| Formula | Space group | Case | Functional | Remark | Volume [Å³/atom] |
|---|---|---|---|---|---|
| NbGeC2 | P3m1, trigonal | +1% equibiaxial strain in (0001) | MACE-MPA-0 (machine-learned potential) | - | 13.3 |
| VMoTiO6 | P-31c, trigonal | - | GGA-PBEsol | - | 10.2 |
| InAlB2Sb4 | I-42m | - | MACE-MPA-0 (machine-learned potential) | doubtful: it relaxed to a cell whose proportions differ from the given one's by over 8% | 24.7 |
| ZnAlInO4 | R3m, rhombohedral | - | LDA | - | 11.0 |